crystal & symmetry & method & electronic density of states at the Fermi level N(E$_{F}$) [per eV per atom] \\
\hline
SrCuAs$_{2}$ & P4/nmm, no. 129 & r²SCAN & 0.54 \\
Ca$_{2}$Pd$_{3}$AuAl$_{4}$ & P$\bar{4}$m2, no. 115 & r²SCAN & 0.47 \\
GdThAu$_{2}$ & Pmn2$_{1}$, no. 31 & r²SCAN & 0.85 \\
ScTiGe & I4/mmm, no. 139 & r²SCAN & 0.52 \\
MgZr$_{4}$Ru$_{5}$ & P4/mmm, no. 123 & r²SCAN & 0.37 \\
Ca$_{3}$CuGe$_{3}$ & C2/m, no. 12 & r²SCAN & 0.24 \\
CoPd$_{3}$Ge$_{4}$ & Pm, no. 6 & r²SCAN & 0.28 \\
Mo$_{2}$CoRh & Pmmm, no. 47 & r²SCAN & 0.52 \\